Calculated properties

Q: What does DFT (r2SCAN) give for GaSb in F-43m (in shear on (111) along [1-10], other stresses relaxed)?
A: The shortest Ga-Sb distance (among the unstrained crystal's neighbours, at the highest stress) is 2.63 Å and the longest Ga-Sb distance (among the unstrained crystal's neighbours, at the highest stress) is 2.73 Å.